{"formula": "Ti₄N₅", "sg": "I4/m", "case": "(0 0 1)-oriented surface, terminated by Ti₄N₅ over Ti₄N₅", "xc": "r²SCAN", "mean tensile surface stress (τ_11 + τ_22)/2 [N/m]": 2.8}